Simulation summary

Ga4Al4P5As3 (space group Pmm2, no. 25), at 4 gigapascals by PBEsol -> median energy of the optical transitions 4.434 eV
Li7TaO6 (space group R3, no. 146) by r2SCAN -> median energy of the optical transitions 9.728 eV